formula; space group; system; method; remark; result
ordered InAs0.5P0.25Sb0.25; I-4; -; PBE+D3(BJ); doubtful; "shear modulus (VRH average) 23.82 GPa; Young's modulus E in the Hill approximation 62.05 GPa; Poisson's ratio (Voigt–Reuss–Hill average) 0.303; empirically estimated Vickers hardness 3.596 GPa; polycrystalline longitudinal sound velocity 3.967 km/s; shear sound speed (polycrystalline) 2.110 km/s"
SnSi2CGe2; P3m1; -; SevenNet-0 (machine-learned potential); -; compression modulus 67 GPa
NaLiSiH6; F-43m; -; HSE06@PBE; -; calculated band-gap energy 2.64 eV
PdInSn; P3m1; (11-20) slab, d_slab = 3.4 Å; revPBE; -; calculated band-gap energy 0.00 eV